{"compound": "Si (silicon)", "system": "Ta_{Si} defect, charge 0, spin 1/2, about D2d symmetry, nucleus: Si with 3 Si at 2.35 Å and 1 Ta at 2.51 Å, 2.51 Å from the atom with the most spin, mean of 4 alike", "method": "hybrid DFT (HSE06)", "Voronoi spin population of the atom [electrons]": 0.023, "s-orbital spin population in the atom's PAW sphere [electrons]": -0.003, "local p-channel spin population (PAW-sphere projection) [electrons]": -0.010, "d-projected spin magnetization within the atom's PAW sphere [electrons]": 0.006}